Simulation summary

H2O impurity (one molecule, intact or as two OH) in amorphous InGaZnO4 from a 270 K/ps quench, at a site beside a void where it rests at charge 0 as two hydroxyls, with O bonded to Zn at 2.00 Å, Zn at 2.06 Å, Ga at 2.11 Å, and O bonded to Zn at 2.06 Å, In at 2.11 Å, Fermi level at the conduction band minimum, against water vapour by HISS (remark: a learned potential made the glass; not checked against measurements, and a related check on crystals missed; without dispersion; one site in one model) => charged-state formation energy (q = 0) -1.20 eV
surface monovacancy on (310)-oriented bcc Mo, ideal bulk termination by GGA-PBEsol (remark: not checked against measurements) => formation energy, with the bulk as the reference state 0.37 eV
CH adsorbed on Ru(0001) precovered with 5.9 I per nm², 1.02 nm² cell by r2SCAN+rVV10//rev-vdW-DF2 (remark: the same calculation in rev-vdW-DF2 missed its lab check on clean surfaces) => ΔE_form (ref. CH4(g) and H2(g)) 0.98 eV, change in adsorbate binding energy from the clean surface (positive = weakened, negative = strengthened) 0.54 eV
Ni(CH2CHCH)Cp adsorbed on Ni(111) by r2SCAN+rVV10//rev-vdW-DF2 (remark: the same calculation in rev-vdW-DF2 missed its lab check) => formation energy with Ni(s), CH4(g) and H2(g) as reference states 8.47 eV
SiOC(CH3)(CHC(CH3)(O)) on the (111) surface of iridium by rev-vdW-DF2 (remark: this method missed its lab check) => formation energy relative to CH4(g), H2O(g), SiH4(g) and H2(g) 2.31 eV
SiClOH* on tetragonal MoSi2(110) (Mo/Si termination) by r2SCAN+rVV10//rev-vdW-DF2 (remark: the same calculation in rev-vdW-DF2 missed its lab check) => formation energy relative to H2O(g), SiH4(g), HCl(g) and H2(g) -2.61 eV
CH3N(CH)NH2 on the (111) surface of rhodium by rev-vdW-DF2 (remark: this method missed its lab check) => formation energy (gas-phase references: CH4, NH3, H2) 2.40 eV
CHCHCH* on Si-terminated PtSi(011) (setting with b < a < c) by rev-vdW-DF2 (remark: this method missed its lab check) => ΔE_form (ref. CH4(g) and H2(g)) 2.91 eV
H interstitial near the amorphous Al2O3/bixbyite In2O3(001) interface, 7.3 Å into the bixbyite In2O3 from interface 1, bonded to 1 O at charge +1, bonded to 2 In at charge -1, Fermi level at the VBM of bixbyite In2O3, against H2 molecules by HSE (remark: one site in one model; not checked against measurements) => ΔHf (q = 0) 2.61 eV, ΔHf (q = -1) 4.87 eV
SiHCH3 adsorbed on Si-terminated CoSi2(111) by RPBE//rev-vdW-DF2 (remark: the same calculation in rev-vdW-DF2 missed its lab check) => formation energy (gas-phase references: CH4, SiH4, H2) -0.11 eV
SiBrCl adsorbed on Si-terminated ZrSi2(021) (axes c < a < b) by r2SCAN+rVV10//rev-vdW-DF2 (remark: the same calculation in rev-vdW-DF2 missed its lab check; some starts fell apart, so it may be short-lived) => formation energy relative to HCl(g), SiH4(g), HBr(g) and H2(g) -2.69 eV
Ti(N(CH3)2)2Cp adsorbed on Al-terminated γ-TiAl(110) by r2SCAN+rVV10//rev-vdW-DF2 (remark: the same calculation in rev-vdW-DF2 missed its lab check; the slab's lower magnetic state isn't used) => reaction energy to form it from solid titanium and gaseous CH4, NH3 and H2 6.71 eV
SiH2Cl adsorbed on the Si-terminated HfSi(210) surface (b < c < a) by rev-vdW-DF2 (remark: this method missed its lab check) => formation energy (gas-phase references: SiH4, HCl, H2) -2.09 eV
interstitial N2 in amorphous InGaZnO_x (In:Ga:Zn = 1:4:1), average over void-adjacent sites, EF = EC, referenced to gas-phase N2 by r²SCAN (remark: a learned potential made the glass; not checked against measurements; without dispersion) => charged-state formation energy (q = 0) 1.07 eV
H_i defect in amorphous In-Ga-Zn oxide, cation ratio In:Ga:Zn = 1:3:6, mean over 6 sites with 1 Ga + 1 Zn around the site, Fermi level at the conduction band minimum, against ½H2 by HSE (remark: a learned potential made the glass; not checked against measurements) => formation energy E_f of the -1 charge state (-1 state restricted to the hydride) 0.95 eV
adsorbed CH3C(O)CCCH2 on the Ru/Si-terminated (110) surface of CsCl-type RuSi by RPBE//rev-vdW-DF2 (remark: the same calculation in rev-vdW-DF2 missed its lab check) => formation energy (gas-phase references: CH4, H2O, H2) 7.46 eV
CH3CH(CH3)NCHCHNC(CH3)CH3 on Al/Co-terminated CoAl(110) by rev-vdW-DF2 (remark: this method missed its lab check) => formation energy (gas-phase references: CH4, NH3, H2) 5.63 eV
CH2CCHCCH2 on Al/Sc-terminated Al3Sc(111) by r2SCAN+rVV10//rev-vdW-DF2 (remark: the same calculation in rev-vdW-DF2 missed its lab check) => ΔE_form (ref. CH4(g) and H2(g)) 6.09 eV
SiH3SiH2 adsorbed on Si-terminated TaSi2(10-12) precovered with 9.2 Cl per nm², 1.53 nm² cell by r2SCAN+rVV10//rev-vdW-DF2 (remark: the same calculation in rev-vdW-DF2 missed its lab check on clean surfaces; the surface itself rearranges; the layer rearranges into a higher form than its reference, and a lower one may exist; may include a further rebuilding of the surface; the layer is metastable) => ΔE_form (ref. SiH4(g) and H2(g)) 0.63 eV, change in adsorbate binding energy from the clean surface (positive = weakened, negative = strengthened) 2.19 eV
self-trapped-hole peroxide state (q = +2) in amorphous Ga2O3, on atoms within a few Å of an O site at the top of the valence band, originally bonded to Ga at 1.84 Å, Ga at 1.90 Å, Fermi level at the conduction band minimum, against the perfect film by r²SCAN (remark: a learned potential made the glass; not checked against measurements, and a related check on crystals missed; one site in one model; includes a lasting rearrangement of the glass) => charged-state formation energy (q = +2) 4.29 eV
O vacancy near the amorphous Al2O3/amorphous InGa3Zn2O8 interface, distance to interface 1 = 6.3 Å, in a-InGa3Zn2O8, neighbors 1 × Ga, 2 × In, 1 × Zn, EF − E_VBM(a-InGa3Zn2O8) = 0, μ from the O2 molecule by r²SCAN (remark: one site in one model; not checked against measurements) => ΔHf (q = 0) 3.49 eV
NH2/NbSi2(10-12) (Si-terminated) by RPBE//rev-vdW-DF2 (remark: the same calculation in rev-vdW-DF2 missed its lab check) => ΔE_form (ref. NH3(g) and H2(g)) -0.79 eV
N_O defect in amorphous In2O3, O site initially coordinated by four In (2.12, 2.15, 2.17, 2.47 Å), Fermi level at the CBM, chemical potentials from ½N2 and ½O2 by DD-PBE0 (remark: a learned potential made the glass; not checked against measurements, and a related check on crystals missed; one site in one model) => charged-state formation energy (q = -1) 3.91 eV
Ta(N(CH3)2)3(NH2) adsorbed on N-terminated ε-TaN(10-11) by rev-vdW-DF2 (remark: this method missed its lab check) => reaction energy to form it from solid tantalum and gaseous CH4, NH3 and H2 0.28 eV
F_i defect in amorphous In-Ga-Zn oxide, cation ratio In:Ga:Zn = 2:1:3, fluoride site at q = -1, bond lengths F–Zn 2.13 Å, F–In 2.36 and 2.45 Å, Fermi level at the CBM, relative to ½F2 by HISS (remark: a learned potential made the glass; not checked against measurements; one site in one model) => charged-state formation energy (q = -1) -3.15 eV
Al(CH3)2Cl2 on Al/Ir-terminated IrAl(110) by optB88-vdW//rev-vdW-DF2 (remark: the same calculation in rev-vdW-DF2 missed its lab check; some starts fell apart, so it may be short-lived) => reaction energy to form it from solid aluminum and gaseous CH4, HCl and H2 -2.39 eV
an interstitial N2 molecule in amorphous In-Ga-Zn oxide (In:Ga:Zn = 2:2:1), at a site beside a void where it rests at charge 0 as an N2 molecule, with N bonded to no metal, and N bonded to no metal, Fermi level at the conduction band minimum, against N2 gas by HSE (remark: a learned potential made the glass; not checked against measurements; without dispersion; one site in one model) => charged-state formation energy (q = 0) 1.54 eV
CCCCC/RhSi(011) (MnP-type, Si-terminated, axes b < a < c) by optB88-vdW//rev-vdW-DF2 (remark: the same calculation in rev-vdW-DF2 missed its lab check) => ΔE_form (ref. CH4(g) and H2(g)) 10.07 eV
AlH3Cl adsorbed on W(110) by r2SCAN+rVV10//rev-vdW-DF2 (remark: the same calculation in rev-vdW-DF2 missed its lab check) => formation energy with Al(s), HCl(g) and H2(g) as reference states -4.56 eV
SiH2I adsorbed on Ni/Si-terminated NiSi(111) by optB88-vdW//rev-vdW-DF2 (remark: the same calculation in rev-vdW-DF2 missed its lab check) => formation energy (gas-phase references: SiH4, HI, H2) -1.88 eV
fluorine incorporated in place of oxygen in an amorphous oxide of In, Ga and Zn in the atomic ratio 4:2:3, n-type limit (EF at the CBM), chemical potentials set by ½F2 and ½O2, original first shell of the O site: Zn at 2.08 Å, In at 2.11, 2.18 and 2.21 Å by HSE06 (relaxed in HSE06) (remark: a learned potential made the glass; not checked against measurements; one site in one model) => charged-state formation energy (q = +1) -1.08 eV, charged-state formation energy (q = -1) 0.74 eV
one added water molecule (whole or as two hydroxyls) in amorphous Ga-Zn oxide (Ga:Zn = 5:1), at a site beside a void where it rests at charge 0 as two hydroxyls, with O bonded to Ga at 1.91 Å, Zn at 2.08 Å, and O bonded to Ga at 1.95 Å, Zn at 2.08 Å, Ga at 2.09 Å, Fermi level at the conduction band minimum, against water vapour by HISS (remark: a learned potential made the glass; not checked against measurements, and a related check on crystals missed; without dispersion; one site in one model) => charged-state formation energy (q = 0) -0.62 eV